## amorphous SiO_x network with stoichiometry x = 1.5 (represented by Si44O66), one Ar atom, min.-energy site, 1 cell, d(center–nearest atom) = 3.36 Å in pristine glass, min. contact d(Ar···O) = 3.38 Å
PBE0-D3(BJ) on r²SCAN+rVV10 geometries results
remark: not checked against measurements; the glass is a bond-switching model
insertion energy (from the gas phase, negative when bound): -0.28 eV

## amorphous GeS2, one Kr atom, at one cell's lowest site, centred 2.97 Å from the nearest atom of the undisturbed glass, closest contact Kr to S 3.50 Å
PBE0-D3(BJ) on r²SCAN+rVV10 geometries results
remark: not checked against measurements; a learned potential made the glass
insertion energy (from the gas phase, negative when bound): -0.13 eV